First-principles data

* InGaSe2, 2D sheet: MS2 (remark: doubtful) ionization energy 6.23 eV
* SnSe2, sheet, +2.4% biaxial strain in its plane: DFT (LDA) ionization energy 6.34 eV
* InS (indium monosulfide), 2D sheet: DFT-PBE ionization energy 6.18 eV
* Hf2ZrS2Se4, 2D sheet: DFT-PBEsol ionization energy 5.71 eV
* TlGaSSe, 2D sheet: DFT (r2SCAN) (remark: doubtful) ionization energy 5.78 eV
* Hf4PtS8TeSe, 2D sheet, +0.75% biaxial strain in its plane: DFT (r2SCAN) ionization energy 5.40 eV
* Al4Te2SeS, sheet: PBE0@PBE (remark: doubtful) ionization energy 5.72 eV
* HfSTe, 2D sheet, +1% biaxial strain in its plane: DFT-PBE ionization energy 4.66 eV
* SnS2, sheet: WC ionization energy 6.76 eV
* GeSb2Te4 (GST124), 2D sheet: rev-vdW-DF2 (remark: doubtful) ionization energy 5.35 eV
* PbO (lead(II) oxide), 2D sheet: hybrid DFT (HSE06) ionization energy 5.29 eV
* LiBiCl4, 2D sheet: DFT-PBE ionization energy 7.16 eV
* HfTiAs2Br2, 2D sheet, +2% biaxial strain in its plane: DFT-PBE (remark: doubtful) ionization energy 5.32 eV
* MoSe2 (molybdenum diselenide), 2D sheet: hybrid DFT (HSE06) ionization energy 5.71 eV
* Ge2MoCrTe6, sheet, +1% biaxial strain in its plane: DFT-PBEsol ionization energy 5.06 eV
* WS2 (tungsten disulfide), 2D sheet, on the lattice of WSe2: DFT-PBE ionization energy 5.35 eV
* ZrSSe, 2D sheet, +0.5% biaxial strain in its plane: DFT-PBE (remark: doubtful) ionization energy 5.84 eV
* Sb2Te3 (antimony(III) telluride), 2D sheet: DFT-PBE ionization energy 4.92 eV
* MoTe2, sheet, -0.5% biaxial strain in its plane: DFT (LDA) ionization energy 5.08 eV
* In2SeS, 2D sheet: PBE0@PBE (remark: doubtful) ionization energy 7.08 eV
* ScSbTe3, 2D sheet: DFT-PBE ionization energy 5.08 eV
* PtTe2 (platinum ditelluride), 2D sheet: DFT-PBEsol ionization energy 4.76 eV
* MgSn3O4, 2D sheet: HSE06@PBE (remark: doubtful) ionization energy 6.02 eV
* WMoS4, 2D sheet, +1% biaxial strain in its plane: rev-vdW-DF2 ionization energy 5.78 eV